DFT results

Formula & Symmetry & Functional & Result \\
\hline
BaAg₂F₄ & #88 & DFT (r2SCAN) & modulus of rigidity 9.4 GPa; Young's modulus E 26.1 GPa; Poisson's coefficient ν 0.39; density 5.79 g/cc; incompressibility K 39.9 GPa; A^U 0.91 \\
ordered Sn₂.₅Ge₀.₅Sb₂ & #139 & r²SCAN+rVV10 & abs. cross section per particle volume (small sphere in water, 400–700 nm) 5.3 μm²/μm³; abs. cross section per particle volume (small sphere in water, 700–1350 nm) 1.4 μm²/μm³ \\
Sr₅V₃O₁₂Br & #176 & r²SCAN shifted to the HSE06 gap & optical absorption edge at 1 μm⁻¹ (direct transitions only) 5.34 eV; calculated absorption onset relative to the band gap 0.07 eV; optical absorption edge at 10 μm⁻¹ (direct transitions only) 5.45 eV; direct absorption coefficient at 589 nm 0.00 per μm; ideal solar cell efficiency η (thickness L = 0.5 μm, direct absorption) 0.0 % \\
BiCrO₃ & #160 & r²SCAN+U & hole effective mass in the ab plane 2.7 m_e; c-axis hole effective mass 3.9 m_e \\
Ca₄Y₃S₈ & #12 & DFT (r2SCAN) & abs. cross section per particle volume (small sphere in water, 400–700 nm) 1.1 μm²/μm³; abs. cross section per particle volume (small sphere in water, 700–1350 nm) 9.8 μm²/μm³ \\
NaZnGaBr₄ & #11 & r²SCAN+rVV10 shifted to the HSE06 gap & RI (long-wavelength limit) 1.99; high-frequency relative permittivity 3.96; index of refraction at 589 nm 2.06; static electronic birefringence 0.104; birefringence (λ = 589 nm) 0.123; Abbe's number 19 \\
BaRu₂BP & #107 & DFT (r2SCAN) & bulk modulus B 95 GPa \\
Th₄PdPt₃ & #25 & DFT (r2SCAN) & ε′(633 nm) -5.0; optical dielectric constant (imaginary part, 633 nm) 15 \\
CsTl₂BrF₂ & #11 & hybrid DFT (HSE06) & calculated min. direct gap 4.26 eV; calculated band gap with SOC 3.89 eV; calculated lowest direct energy gap with spin–orbit effects 4.09 eV \\
Ag₂AuSn & #119 & DFT (r2SCAN) & hyperbolic window width 0.00 eV; absorptive part ε2 of the interband dielectric function averaged from 800 to 2500 nm 52 \\
RbRuIrAs₂ & #119 & hybrid DFT (HSE06) & calculated band gap with SOC 0.00 eV \\
UV3O10 & P-1 & r²SCAN+U & net spin moment 0.00 μB per atom \\
Rb8As2Te & Immm & r²SCAN+rVV10 & density of states effective mass for electrons 0.21 m_e; effective density of states in the conduction band at room temperature 2.4e+18 cm^-3; energy separation between the two lowest conduction bands 1.05 eV; mh 3.5 m_e; hole DOS mass mdh 4.7 m_e; effective DOS Nv (T = 300 K) 2.5e+20 cm^-3 \\
Ti4Pd3Pt & Pmmm & DFT (r2SCAN) & magnitude of ms(Ti) with SOC 0.59 μ_B; total spin moment M_spin with spin–orbit coupling (SOC) 3.11 μB per formula unit \\
Sr₃AuI₃ & #11 & r²SCAN+rVV10 & 4d-projected local density of states at the Fermi level per eV per strontium atom 0.18; 5d-projected local density of states at the Fermi level per eV per gold atom 0.006; 5p-projected local density of states at the Fermi level per eV per iodine atom 0.016 \\
ordered YAuGe₀.₅Si₀.₅ & #187 & DFT (r2SCAN) & number of electrons in occupied 4p states per Ge atom 3.4; DOS-weighted average of E − EF over occupied Ge 4p states -3.06 eV; number of electrons in occupied 3p states per Si atom 3.4; DOS-weighted average of E − EF over occupied Si 3p states -3.03 eV \\